First-principles data

[r2SCAN with HSE06's shift] amorphous Hf–Zr–Si–O–N (21.6 at.% Hf, 8.7 at.% Zr, 4.5 at.% Si, 56 at.% O and 9.1 at.% N) (remark: a learned potential made the glass): calculated optical band gap (Tauc) = 4.08 eV, refractive index at a wavelength of 633 nm = 2.159